Formula	Space group	System	Theory	Remark	Result
B-Nb₂O₅	-	Al atom occupying a Nb lattice site, dopant-favourable growth limit, (Δμ_Al, Δμ_Nb) = (-6.78, -7.36) eV with respect to the elements	r²SCAN with HSE06 band edges	not checked against measurements	formation energy at the VBM for charge state 0 4.02 eV; formation energy at the VBM for charge state -1 5.10 eV; formation energy at the VBM for charge state -2 6.27 eV; energy of defect formation with the Fermi level at the gap centre 2.21 eV
GaInZnO₄	R3m	Mn atom occupying a Zn lattice site, dopant-favourable growth limit, (Δμ_Mn, Δμ_Zn) = (-0.93, -0.21) eV with respect to the elements	r²SCAN with HSE06 band edges	not checked against measurements	formation energy at the VBM for charge state +2 -3.68 eV; formation energy at the VBM for charge state +1 -2.45 eV; formation energy at the VBM for charge state 0 0.08 eV; energy of defect formation with the Fermi level at the gap centre -0.94 eV
ZrO₂	Pca2₁	Ta atom occupying a Zr lattice site, dopant-favourable growth limit, (Δμ_Ta, Δμ_Zr) = (-0.09, -2.61) eV with respect to the elements	r²SCAN with HSE06 band edges	not checked against measurements	formation energy at the VBM for charge state +1 -3.86 eV; formation energy at the VBM for charge state 0 0.79 eV; formation energy at the VBM for charge state -1 5.68 eV; energy of defect formation with the Fermi level at the gap centre -1.11 eV
ScAl7N8	Cm	Y on Al's site, an ordered alloy, on the 2a site with 4 N neighbours at a mean 1.91 Å, in the growth that favours it most, with chemical potentials relative to the elements of -2.89 eV for Y and -2.23 eV for Al	r²SCAN with HSE06 band edges	the host itself is unstable; the chemical potentials are unsure; not converged with the cell's size; not checked against measurements	formation energy at the VBM for charge state 0 1.57 eV; formation energy at the VBM for charge state -1 6.97 eV; formation energy at the VBM for charge state -2 12.76 eV
zincblende GeSi	F4̄3m	B atom occupying a Ge lattice site, dopant-favourable growth limit, (Δμ_B, Δμ_Ge) = (-0.06, 0) eV with respect to the elements	r²SCAN with HSE06 band edges + a hydrogenic model with r²SCAN's band mass	not checked against measurements	formation energy at the VBM for charge state 0 1.04 eV
tungstenite (WS₂)	P6₃/mmc	Ag atom occupying a W lattice site, dopant-favourable growth limit, (Δμ_Ag, Δμ_W) = (-0.12, -2.59) eV with respect to the elements	r²SCAN+rVV10 with HSE06 band edges	not checked against measurements	formation energy at the VBM for charge state +1 4.06 eV; formation energy at the VBM for charge state 0 4.20 eV; formation energy at the VBM for charge state -1 4.75 eV; energy of defect formation with the Fermi level at the gap centre 3.96 eV
monoclinic HfO₂	P2₁/c	P interstitial defect, under the most favourable growth conditions for the dopant, Δμ_P = 0 eV relative to the elemental phase	r²SCAN with HSE06 band edges	a lower state may be missing; an unsure finite-size correction; not checked against measurements	formation energy at the VBM for charge state +5 -8.89 eV; formation energy at the VBM for charge state +4 -6.48 eV
Si	-	As interstitial defect, under the most favourable growth conditions for the dopant, Δμ_As = -0.24 eV relative to the elemental phase	r²SCAN with HSE06 band edges	a lower state may be missing; not checked against measurements	formation energy at the VBM for charge state +1 3.74 eV; formation energy at the VBM for charge state 0 4.27 eV; formation energy at the VBM for charge state -1 5.20 eV; energy of defect formation with the Fermi level at the gap centre 4.27 eV
rutile GeO₂	-	B interstitial defect, under the most favourable growth conditions for the dopant, Δμ_B = -2.26 eV relative to the elemental phase	r²SCAN with HSE06 band edges + a hydrogenic model with r²SCAN's band mass	a lower state may be missing; not checked against measurements	formation energy at the VBM for charge state 0 5.49 eV
wurtzite InN	P63mc	As on N's site, with the pure elements as reservoirs	HSE06	an unsure finite-size correction; not converged with the cell's size; not checked against measurements	formation energy at the VBM for charge state +1 0.77 eV
rutile SnO₂	-	Gd atom occupying a Sn lattice site, dopant-favourable growth limit, (Δμ_Gd, Δμ_Sn) = (-8.25, -3.41) eV with respect to the elements	r²SCAN with HSE06 band edges	the guest's 4f shell is frozen; not checked against measurements	formation energy at the VBM for charge state +1 3.46 eV; formation energy at the VBM for charge state -1 4.18 eV; energy of defect formation with the Fermi level at the gap centre 2.75 eV
sinoite (Si₂ON₂)	-	Zn interstitial defect, under the most favourable growth conditions for the dopant, Δμ_Zn = 0 eV relative to the elemental phase	r²SCAN with HSE06 band edges	a lower state may be missing; an unsure finite-size correction; not checked against measurements	formation energy at the VBM for charge state +2 -2.87 eV; formation energy at the VBM for charge state -3 22.14 eV; formation energy at the VBM for charge state -4 28.75 eV